DFT results

NpAu$_2$Ge$_2$ (C2/m) by r²SCAN => net magnetic moment 0.00 μB/atom
Fe$_2$TiO$_6$ (P312) by r2SCAN+U => net magnetic moment 0.00 μB/atom
Sr$_3$La$_2$Sb$_3$ (P6$_3$/mcm) by PBE => net magnetic moment 0.00 μB/atom
MnCoPt$_2$Al$_2$ (P4/mmm) by r²SCAN (remark: the magnetic order is undecided) => net magnetic moment 0.00 μB/atom